An O atom (bonded to 3 In; to 4 In without the defect; 3.79 Å from the defect) at an O vacancy holding two H (charge 0; as two H on metals; the missing O was bonded to 3 In; nearest metals In at 2.0 Å, In at 2.1 Å, In at 2.2 Å, In at 3.3 Å and Zn at 3.3 Å) in amorphous indium zinc oxide with an atomic In:Zn ratio of 5:1 was studied in LAK on r²SCAN geometries (remark: such values missed their lab check; a learned potential made the glass), where its electric quadrupole coupling constant C_Q of the O-17 nucleus equals 4.15 MHz.

The etch step (*O)SiF3 + HF(g) + NH3(g) → *OH + NH3(g) + SiF4(g) (HF breaking the last Si-O back bond, with NH3 as the proton's relay; once the site has reacted with 1 HF) on α-quartz SiO<sub>2</sub>(0001) with 9.7 OH per nm², all in geminal Si(OH)2 pairs (1.44 nm² surface cell) was studied in ωB97M-V//r²SCAN+rVV10 with a CCSD(T) cluster correction (remark: not checked against measurements; a proton is already shared or passed in the adsorbed state), where its total co-adsorption energy of the two molecules in the initial state, negative for binding equals -1.06 eV.

the fourth transition state in the aqueous cleavage of the Si-N bond of Si(NHSiH3)(NH2)2-NHSiH3 (a cluster model of silicon nitride) by HF2⁻ with NH4⁺ (3 further explicit waters, etchant at 1 mol/L, its parts already together, associative path; at this point: H transfer) was studied in B3LYP-D4/C-PCM, where its r(Si–N_leaving) equals 1.891 Å and its modulus of the imaginary frequency ω<sub>i</sub> equals 701 1/cm.

the transition structure of aqueous Sc-O bond scission by water in the Sc(OH)F(H<sub>2</sub>O)-OSc(OH)<sub>2</sub>(H<sub>2</sub>O) cluster representing Sc<sub>2</sub>O<sub>3</sub> (3 further explicit waters, in pure water, hydrolysis; at this point: Sc-O breaks) was studied in B3LYP-D4/C-PCM, where its modulus of the imaginary frequency ω<sub>i</sub> equals 65 1/cm.

An O atom (bonded to 1 Ga and 3 Zn; 2.69 Å from the defect) at an O vacancy holding one H (charge +1; as H on metal; the missing O was bonded to 2 Ga and 2 Zn; nearest metals Ga at 1.8 Å, Ga at 1.9 Å, Zn at 2.5 Å, Zn at 2.7 Å and Zn at 3.3 Å) in amorphous mixed oxide of indium, gallium and zinc in the atomic proportions 1:1:4 was studied in LAK on r²SCAN geometries (remark: such values missed their lab check; a learned potential made the glass; includes a lasting rearrangement of the glass), where its electric quadrupole coupling constant C_Q of the O-17 nucleus equals -1.68 MHz.

The argon interstitial in rutile GeO<sub>2</sub> was studied in HSE06 hybrid DFT, where its shortest Ar–O bond length, q = 0 equals 2.24 Å.

A C atom (in C3CoNO4; bonded to O and Co, and to Ir of the surface) of reacted Co(CO)3(NO) (split into C2CoNO3 (on Ir) and CO (on Ir and O)) on 0.25 ML O(fcc)/Ir(111)-(2×2) (areal coverage of 0.98 per square nanometer) was studied in RPBE ΔSCF on r²SCAN+rVV10 geometries (remark: not checked against measurements; other products may be lower), where its C 1s BE shift (adsorbate-free surface WF added, ref. C bound to O and Co in Co(CO)<sub>3</sub>(NO) gas) equals -2.51 eV.

Fe_4 on single-layer WS<sub>2</sub> (unreacted adsorbed state) was studied in rev-vdW-DF2 (remark: the same calculation in r2SCAN+rVV10 missed its lab check; the flat form isn't level), where its E<sub>upright</sub>/heaped − E<sub>flat</sub> equals -0.75 eV.

Within optB86b-vdW on r²SCAN geometries, Ir impurity in N5 Ta4 (I4/m, tetragonal) (element-rich limits at μ<sub>i</sub> = μ<sub>i</sub>(pure element) or where a vacancy formation energy reaches zero, other compounds neglected) (remark: not checked against measurements) is found to have a Ta-rich equilibrium activation enthalpy of interstitial diffusion, with its most stable site as the zero of energy of 6.92 eV and a N-rich equilibrium activation enthalpy of interstitial diffusion, with its most stable site as the zero of energy of 5.71 eV.

An O atom (bonded to 2 In and 1 Ga; 2.68 Å from the defect) at interstitial H (charge +1; as a hydroxyl; nearest metals In at 2.7 Å, In at 2.7 Å, In at 2.9 Å, Zn at 3.1 Å and In at 3.1 Å) in amorphous mixed oxide of indium, gallium and zinc in the atomic proportions 10:1:1 was studied in HSE06 on r²SCAN geometries (remark: such values missed their lab check; a learned potential made the glass), where its electric quadrupole coupling constant C_Q of the O-17 nucleus equals -4.29 MHz.

Within B2GP-PLYP-D3(BJ)//ωB97X-D3(BJ), the gas-phase dissociative ionization e⁻ + CrO2(OH)(OtBu) → CrO(OH)(OtBu)⁺ + O + 2 e⁻ (remark: not checked against measurements; the double hybrid and the other functionals disagree; spin-contaminated) is found to have a thermodynamic threshold (T = 0 K) of 15.30 eV.

a bilayer of ZrSSe (S-Zr-Se from the bottom) in AbC BcA stacking (atomic planes listed from the bottom, A/B/C for anions and a/b/c for cations) was studied in r²SCAN+rVV10 (remark: not checked against measurements), where its E<sub>rel</sub> (reference: AbC AbC stacking) equals 23.44 meV per unit cell, its ΔV (top vacuum − bottom vacuum) equals -165.9 mV and its interlayer charge transfer (electrons moved from the lower to the upper layer) equals 0.80 ×10¹² cm⁻².

CH<sub>3</sub>CH<sub>2</sub>CH<sub>3</sub>(ads) → CH<sub>3</sub>CH<sub>2</sub>CH<sub>2</sub>(ads) + H(ads) on clean Si-terminated ZrSi<sub>2</sub>(021), axes c < a < b was studied in harmonic transition-state theory on RPBE//rev-vdW-DF2 (remark: the barrier may be too low, as DFT didn't follow the whole path; the reactant is unbound in this method, so this means little), where its log10 of the forward rate coefficient in s⁻¹ at 200 °C equals -3.3, its log10 of the forward rate coefficient in s⁻¹ at 300 °C equals -0.7 and its log10 of the forward rate coefficient in s⁻¹ at 400 °C equals 1.1.

Te on Sb's site at the Sb core of the 30° Shockley partial in GaSb (F-43m) (Burgers vector 1/6⟨112⟩, line along ⟨110⟩, glide plane (111), core structure: glide set, with its core atoms paired along the line, one defect per 17.3 Å of line) was studied in HSE06 on r²SCAN geometries (remark: the same calculation in r2SCAN missed its lab check in Si; includes the potential of a charged line, which depends on the cell; an electronic state is unsure), where its E<sub>b</sub> to the dislocation (E<sub>b</sub> > 0 attractive), E<sub>F</sub> − E<sub>VBM</sub> = 0.1 eV equals -0.02 eV and its E<sub>b</sub> to the dislocation (E<sub>b</sub> > 0 attractive), E<sub>F</sub> − E<sub>VBM</sub> = 0.65 eV equals 0.89 eV.

Within r²SCAN+rVV10//rev-vdW-DF2, the reaction 2 Ni(EtCp)2(g) + 3 Al(CH3)3(g) → Ni2Al3(s) + 4 cyclo[C(CHCH3)CHCHCHCH](g) + 5/4 C2H4(g) + 13/2 CH4(g) (remark: this method missed its lab check, putting depositions too far uphill) is found to have an electronic energy change of the reaction, ΔE of -2.29 eV, a free energy of reaction, ΔG<sub>r</sub>, at 200 °C and a partial pressure of 1 bar for each gas of -6.02 eV, a free energy of reaction, ΔG<sub>r</sub>, at 300 °C and a partial pressure of 1 bar for each gas of -6.75 eV and a free energy of reaction, ΔG<sub>r</sub>, at 400 °C and a partial pressure of 1 bar for each gas of -7.46 eV.

interstitial O near the interface of amorphous HfO2 on amorphous InGaZnO4 (6.1 Å into the amorphous InGaZnO4 from interface 1, bonded to 1 In + 1 O + 1 Zn at charge 0, bonded to 3 Ga + 1 In at charge -2) was studied in HSE06 hybrid DFT (remark: one site in one model; a metastable level; this method missed its lab check), where its (-1/-2) charge transition level above the a-InGaZnO<sub>4</sub> VBM equals 1.06 eV, its E<sub>C</sub> − E<sub>t</sub> (-1/-2, a-InGaZnO<sub>4</sub>) equals 1.57 eV, its (-1/-2) charge transition level above the a-HfO<sub>2</sub> VBM equals 0.82 eV and its E<sub>C</sub> − E<sub>t</sub> (-1/-2, a-HfO<sub>2</sub>) equals 4.73 eV.

Within r²SCAN+rVV10 on r²SCAN geometries, the recoil ejection of HfF5 from the surface of fluorinated (-111) surface of monoclinic HfO<sub>2</sub> with 18.3 fluorine atoms per square nanometer (whole-group outward normal kick of HfF<sub>5</sub> (shared ligands counted), surface bonds 3 Hf-O + 7 F-Hf, Hf depth 1.78 Å below the highest atom, 1.31 nm² cell at 0 K) (remark: not checked against measurements) is found to have a neutral HfF<sub>5</sub> removal energy at frozen geometry of 20.03 eV.

Within PBEsol on HSE06 geometries, the lithium–phosphorus complex (Li<sub>Ga</sub>–P<sub>N</sub>) in Ga1 N1 (charge -1, spin 1/2, about C3v symmetry, nucleus: Ga with 4 N at 1.94 to 1.95 Å, 4.72 Å from the atom with the most spin, mean of 6 alike) (remark: the isotropic part lacks core polarization) is found to have an isotropic hyperfine parameter a(⁶⁹Ga) of -3.42 MHz and an anisotropic part (A∥ − a<sub>iso</sub>)/2 of the ⁶⁹Ga hyperfine interaction of 0.73 MHz.

CH<sub>3</sub>CH<sub>2</sub>I* → C<sub>2</sub>H<sub>5</sub>* + I* on Ru(0001) precovered with 9.8 CO/nm² (surface cell area 1.02 nm²) was studied in r²SCAN+rVV10//rev-vdW-DF2 (remark: the same calculation in rev-vdW-DF2 missed its lab check on clean surfaces' barriers), where its energy barrier for the surface reaction from the adsorbed initial state equals 0.61 eV, its reverse barrier referenced to the products adsorbed separately equals 1.51 eV and its difference in gas-referenced transition-state energy between the covered and clean surfaces (covered − clean) equals 0.52 eV.

Within optB88-vdW//rev-vdW-DF2, the reaction Ni(tmeda)Cl2* + H* → Ni(tmeda)Cl* + HCl* on Ni/Si-terminated NiSi(010) (axes b < a < c) (tmeda: tetramethylethylenediamine) (remark: this method puts whole depositions too far uphill) is found to have a ΔE<sub>rxn</sub> (species adsorbed separately) of 0.87 eV.

Within r2SCAN meta-GGA, potassium diffusion by exchange with a vacancy in N1 Ti2 (P4<sub>2</sub>/mnm, tetragonal) (substitutional on the Ti site, paired with a Ti vacancy, chemical potentials limited by the elemental phases or spontaneous vacancy formation, competing compounds neglected) (remark: this method missed its lab check; diffusion in real samples may be far faster) is found to have a diffusion activation energy at the equilibrium vacancy concentration under Ti-rich conditions of 5.47 eV and a diffusion activation energy at the equilibrium vacancy concentration under N-rich conditions of 3.27 eV.

A Ga atom (in C2H6Ga; bonded to 2 C, and to As of the surface) of reacted GaMe3 (split into C2H6Ga (on As) and CH3 (on Ga)) on pristine In<sub>0.5</sub>Ga<sub>0.5</sub>As(110) (areal coverage of 0.69 per square nanometer) was studied in r²SCAN on r²SCAN+rVV10 geometries (remark: the alloy is an ordered stand-in; other products may be lower), where its ground-state q<sub>Bader</sub>(Ga) equals 1.08 e, its q<sub>Bader</sub>(Ga) with the core hole (hole charge included) equals 1.15 e and its change in adsorbate Bader electron population from the ground state to the core-hole state (overestimates electron transfer) equals 0.59.

Within PBEsol on HSE06 geometries, bromine at the oxygen position in bixbyite In<sub>2</sub>O<sub>3</sub> (charge +2, spin 1/2, about C1 symmetry, nucleus: In with 4 O at 2.05 to 2.13 Å and 1 Br at 2.48 Å, 2.54 Å from the atom with the most spin) (remark: the isotropic part lacks core polarization) is found to have a ¹¹⁵In isotropic hyperfine constant of -11.2 MHz and an anisotropic ¹¹⁵In hyperfine interaction constant b (A∥ = a + 2b) of -1.38 MHz.

the gas-phase ligand exchange Mo(CH2CHCH2)Cp(CO)2 + AlI3 → MoCpI(CO)2 + Al(CH2CHCH2)I2 was studied in ωB97X-D3(BJ), where its Mo–C interatomic distance for the bond that reacts in the first reactant equals 2.20 Å, its Mayer's bond order for the reacting molybdenum-carbon bond in the first-listed reactant equals 1.98, its first reactant's Hirshfeld charge on molybdenum equals 0.38 e, its second reactant's reacting Al–I bond length equals 2.43 Å, its Mayer bond index for the Al-I bond that reacts in the second reactant equals 1.29 and its charge on the aluminum centre in the second reactant by Hirshfeld partitioning equals 0.35 e.